First-principles data

We ran HSE06+BSE on orthorhombic YHfNO₂ in I2₁2₁2₁, orthorhombic (under an applied pressure of 20 GPa) and found that its n(589 nm) with excitonic effects is 2.400.

We ran HSE06+BSE on post-perovskite Al₂O₃ (under an applied pressure of 1.5 GPa) and found that its n(589 nm) with excitonic effects is 1.847. Experimentally, Al2O3 (phase not stated) at ambient pressure has a refractive index of 1.765 (calcined alumina, at least 99.1% pure).

We ran HSE06+BSE on cubic C₆N₄ in P4̄3m, cubic and found that its n(589 nm) with excitonic effects is 2.160.

When PbH4 in C2/c is calculated with G0W0+BSE, the n(589 nm) with excitonic effects is 1.888.

We ran HSE06+BSE on Sc2In2Al3N7 in Cm and found that its n(589 nm) with excitonic effects is 2.705.

We ran HSE06+BSE on wurtzite-derived Zn₂PN₃ (+2% biaxial strain parallel to (001), zero out-of-plane strain) and found that its n(589 nm) with excitonic effects is 2.291.

We ran HSE06+BSE on tetragonal Sr₄ZnO₅ in I4, tetragonal and found that its n(589 nm) with excitonic effects is 2.031.

We ran G0W0+BSE on rhombohedral InAlO₃ in R3c, rhombohedral ((101̄0) in-plane biaxial strain of -2%) and found that its n(589 nm) with excitonic effects is 1.942.

We ran G0W0+BSE on trigonal InSiO₃ in P3̄1m, trigonal (-1% [11̄00] uniaxial strain) and found that its n(589 nm) with excitonic effects is 1.912.

We ran HSE06+BSE on trigonal Pb₃SrTa₂O₉ in P3̄m1, trigonal and found that its n(589 nm) with excitonic effects is 2.412.

When BaSiO3 in R-3m (+0.75% biaxial strain in the (0001) plane) is calculated with HSE06+BSE, the n(589 nm) with excitonic effects is 1.975. Experimentally, unstrained BaSiO3 (P212121) has a refractive index of 1.67.

When cubic Sc₂Ti₂O₇ in Fd3̄m, cubic (under an applied pressure of 8 GPa) is calculated with HSE06+BSE, the n(589 nm) with excitonic effects is 2.421.